First-principles data

compound  space group  method  result  lab value
W2TiTa  Fm-3m  r2SCAN  density 15.14 g/cm³; mean distance to the nearest neighbour 2.770 Å; lattice constant a 6.396 Å; mean distance from the Ti site to its 8 nearest neighbours 2.770 Å  -
Al2O3  Pnma  r2SCAN  density 3.164 g/cm³; mean distance to the nearest neighbour 1.782 Å; lattice constant a 5.367 Å; lattice constant b 2.797 Å; lattice constant c 14.26 Å; mean distance from the Al site to its first shell of neighbours 2.233 Å  Al2O3 (phase not stated): density 4 g/cm³ (fiber)
PtRuMoTa  Pmmm  r2SCAN  density 15.52 g/cm³; mean distance to the nearest neighbour 2.775 Å; lattice constant a 3.905 Å; lattice constant b 3.943 Å; lattice constant c 3.981 Å; mean distance from the Ta site to its 12 nearest neighbours 2.788 Å  -
Li3Cs3P2  R-3m  HSE06  density 3.114 g/cm³; mean distance to the nearest neighbour 2.880 Å; lattice constant a 6.427 Å; lattice constant c 21.53 Å; mean distance from the P site to its 3 nearest neighbours 2.390 Å  -